Computed values

According to rev-vdW-DF2, CHNH<sub>2</sub> on Ru(0001) has a minimum bond length from adsorbed-species carbon to surface ruthenium of 2.08 Å, a minimum bond length from adsorbed-species nitrogen to surface ruthenium of 2.15 Å, a d(C–H) in the adsorbate of 1.10 Å, a d(C–N) in the adsorbate of 1.48 Å and a d(N–H) in the adsorbate of 1.03 Å.